DFT results

MACE-MPA-0 (machine-learned potential) predicts that the (001) surface of ScPdGa (space group Pnma) (15.0 Å film) has a surface energy of 1.48 J/m2.